According to r2SCAN-D4/SMD//B3LYP-D4, the Si(OH)₃-OSi(OH)₃ + 2 HF reaction (aqueous, Si-O cleavage, SiO₂ cluster model) (3 further explicit waters, etchant at 1 mol/L, its parts already together, associative path) (remark: this method missed its lab check) has a Gibbs energy of the reactant complex relative to the separated reactants (25 °C) of 7.9 kJ/mol, a Gibbs energy of the first transition state relative to the separated reactants (Si-F forms, 25 °C) of 42.7 kJ/mol, a Gibbs energy of the intermediate relative to the separated reactants (adduct, 25 °C) of 24.9 kJ/mol, a Gibbs energy of the second transition state relative to the separated reactants (Si-O breaks and 2 H transfers, 25 °C) of 34.9 kJ/mol and a Gibbs energy of the product complex relative to the separated reactants (25 °C) of -0.1 kJ/mol.

At the r2SCAN with HSE06 band edges level, Mn at the Ga position in GaInZnO₄ [R3m] (remark: this method missed its lab check on levels) shows a zero phonon line (electron capture at charge +1) of 1.99 eV, a relaxation energy (electron capture at charge +1) of 0.98 eV, a mean phonon energy (electron capture at charge +1) of 75 meV, a lower bound on the Huang Rhys factor (electron capture at charge +1) of 13.1, a classical barrier to nonradiative capture (electron capture at charge +1) of 0.26 eV and an emission width at 300 K (electron capture at charge +1) of 0.67 eV.